First-principles data

formula	space group	method	N(E$_{F}$) [per eV per atom]
Mg2CoSi2	C2/m	r2SCAN meta-GGA	0.31
orthorhombic Zr$_{2}$NiC	Cmcm	r2SCAN meta-GGA	0.44
monoclinic BaIn$_{11}$Sn	C2/m	r2SCAN meta-GGA	0.49
orthorhombic Ca$_{3}$Pd$_{2}$Au	Cmmm	r2SCAN meta-GGA	0.28
monoclinic Rh$_{6}$IrZn	C2/m	r2SCAN meta-GGA	0.99
orthorhombic Zr$_{3}$Zn$_{3}$Al$_{2}$	Cmcm	r2SCAN meta-GGA	0.60
orthorhombic YPtSn	Pnma	r2SCAN meta-GGA	0.42
LaAl7	Fm-3m	r2SCAN meta-GGA	0.63
tetragonal Ba$_{2}$Mg$_{4}$AgSn$_{3}$	P$\bar{4}$m2	r2SCAN meta-GGA	0.39
hexagonal Zr$_{4}$C$_{3}$Sb	P6$_{3}$/mmc	r2SCAN meta-GGA	0.24
hexagonal NbMoGaC	P6$_{3}$mc	r2SCAN meta-GGA	0.53
CaFe2In9	P6/mmm	r2SCAN meta-GGA	0.34
orthorhombic Zr$_{5}$Co$_{2}$In$_{4}$	Pbam	r2SCAN meta-GGA	0.31
Ni9Ga2Sn	P4/mmm	r2SCAN meta-GGA	0.59
triclinic Co$_{2}$Ni$_{13}$	P$\bar{1}$	r2SCAN meta-GGA	1.03
tetragonal Au$_{2}$Ga$_{2}$Bi	I4/mmm	r2SCAN meta-GGA	0.37
monoclinic LaWON$_{2}$	P2$_{1}$/c	r2SCAN meta-GGA	0.13
hexagonal Ta$_{2}$Co$_{3}$Si	P6$_{3}$/mmc	r2SCAN meta-GGA	0.91
rhombohedral PdPt$_{4}$S$_{8}$	R$\bar{3}$m	r2SCAN meta-GGA	0.13
rhombohedral NiPtTe$_{3}$	R$\bar{3}$m	r2SCAN+rVV10	0.37
tetragonal YPtCuSi$_{2}$	I$\bar{4}$m2	r2SCAN meta-GGA	0.31
orthorhombic Pd$_{7}$Ag$_{5}$	Pmm2	r2SCAN meta-GGA	0.70
hexagonal V$_{4}$SiC$_{2}$P	P$\bar{6}$m2	r2SCAN meta-GGA	0.56
hexagonal LiMgCd$_{6}$	P$\bar{6}$m2	r2SCAN meta-GGA	0.26